Computed values

[LDA] niobium disulfide (space group P6₃/mmc), two-dimensional structure, 2L: density of states within about 0.2 eV of the Fermi energy = 0.827 states/eV per atom
[PBEsol] CoGeNiSi₃(11-20) surface (space group R3m), 5.7 Å thick film: density of states within about 0.2 eV of the Fermi energy = 0.613 states/eV per atom